Computed values

L12 TiPd3 was studied in r²SCAN+SOC, where its Poisson's ratio (Voigt–Reuss–Hill average) equals 0.298, its longitudinal sound velocity v_l (polycrystalline) equals 5.581 km s⁻¹, its v_t (polycrystal) equals 2.995 km s⁻¹ and its Debye characteristic temperature from elastic data equals 406.0 K. PdCd3 (Pm-3m) (on the lattice of PdAu3) was studied in DFT (PBE), where its Poisson's ratio (Voigt–Reuss–Hill average) equals 0.378, its longitudinal sound velocity v_l (polycrystalline) equals 4.331 km s⁻¹, its v_t (polycrystal) equals 1.919 km s⁻¹ and its Debye characteristic temperature from elastic data equals 249.6 K.